At the DFT (PBEsol) level, ZrMnGe (zirconium manganese germanide) [P-62m, no. 189] shows a shear modulus of 68 GPa and a Young's modulus of 174 GPa.

At the r²SCAN+U level, HfVO<sub>4</sub> (hafnium vanadium oxide) [P2/c, no. 13] shows a density of 7.90 g/cc and a signed distance to the hull of all other phases (positive above) of 13 meV atom⁻¹.

According to DFT (r2SCAN), IrAl2 [Pnma] has a computed E<sub>g</sub> of 0.0 eV.

At the DFT (r2SCAN) level, the (311) face of Ti<sub>3</sub>VMo intermetallic [C2/m, no. 12] shows an E<sub>surf</sub> of 2.2 J/m2.

According to r²SCAN, against HSE06's band edges, a Ti substitutional on Si in 2H-carborundum [P6<sub>3</sub>mc, no. 186] has an acceptor ionization energy ΔE<sub>A</sub> from the valence band edge of 3.09 eV and an energy separation between the deepest defect level and the nearest band edge of 0.08 eV.

According to DFT (r2SCAN), a CaGe<sub>4</sub>O<sub>9</sub>(10-10) slab [P321, no. 150] (remark: perhaps lowered by a distortion) has an E<sub>surf</sub> of 1.0 J/m2.

According to DFT (r2SCAN), RuIn8Sc7F48 [R-3] has a bulk modulus K of 16 GPa.

At the DFT (r2SCAN) level, a tetrapalladium sulfide(102) slab [P-42<sub>1</sub>c, no. 114] shows an E<sub>surf</sub> of 1.2 J/m2.

At the DFT (r2SCAN) level, Pb<sub>16</sub>Zr<sub>12</sub>Ti<sub>3</sub>OsO<sub>48</sub> [P1, no. 1] (remark: the magnetic order is undecided) shows a net spin moment of 0.0 μ_B/atom.

At the DFT (r2SCAN) level, interstitial H in Mg2RhSi2 [C2/m] shows a H binding energy (one added atom) of -0.24 eV, a relaxation volume of one H interstitial of 2.7 Å3 and a H-induced change in net cell magnetic moment (one atom added) of 0.00 μB.

At the DFT (r2SCAN) level, YAgSb<sub>2</sub> (yttrium silver antimonide) [P4/nmm, no. 129] (element: Sb) shows a range of ¹²¹Sb isomer shifts across sites of 2.16 mm/s and a ¹²¹Sb quadrupole coupling constant of 16.33 mm/s.

At the DFT (r2SCAN) level, the (52-70) surface of MgAg6Zn6 [R-3] shows an E<sub>surf</sub> of 1.0 J/m2.

According to DD-r²SCANH with spin-orbit coupling, Zn<sub>2</sub>OS [I-42d, no. 122] has a lowest direct band-to-band transition energy minus band gap in DD-r2SCANH of 0.00 eV.

According to DFT (r2SCAN), Zn<sub>3</sub>Al<sub>2</sub>Se<sub>6</sub> (zinc aluminum selenide) [R3, no. 146] has an electron effective mass of 0.18 m_0.

According to DFT (r2SCAN), La<sub>3</sub>ScO<sub>6</sub> (lanthanum scandium oxide) [R-3, no. 148] has a STH level depth of 1.56 eV and a self-trapping energy for holes of 0.499 eV.

According to HSE06, as a correction to r²SCAN+rVV10, the (010) surface of Li2In2SiSe6 [Cc] (atoms: as cut, against: water) has an E<sub>vac</sub> − E<sub>VBM</sub> (HSE06) of 6.30 eV and a HSE06 electron affinity of 3.86 eV.